{"formula": "La₃SbO₄Cl₄", "sg": "P4mm, #99", "xc": "r2SCAN+D3", "volume [Å³ per atom]": 18.9}
{"formula": "MoP2O7", "sg": "P21", "xc": "DFT-r2SCAN", "largest atomic moment [μB]": 1.07, "magnetisation [T]": 0.17, "lead of parallel spins over the best other order [meV per magnetic atom]": 2}
{"formula": "CsTl₃Cl₄", "sg": "Im3̄m, #229", "xc": "r2SCAN+rVV10", "net moment [μB per atom]": 0.00}
{"formula": "Mn2Sn3", "sg": "C2/m", "xc": "DFT-r2SCAN", "volume [Å³ per atom]": 21.9}
{"formula": "LaIrGa₂", "sg": "Cmcm, #63", "xc": "DFT-r2SCAN", "energy of formation [eV per atom]": -0.79}
{"formula": "BaRh₂AsP", "sg": "P4/nmm, #129", "xc": "DFT-r2SCAN", "calculated band gap [eV]": 0.00}
{"formula": "Co₃Be₄B₃", "sg": "P6₃mc, #186", "xc": "DFT-PBE", "energy of formation [eV per atom]": -0.28}
{"formula": "sodium orthogermanate (Na₄GeO₄)", "sg": "P4̄2₁c, #114", "xc": "DFT-HSE06", "calculated least direct gap [eV]": 4.66}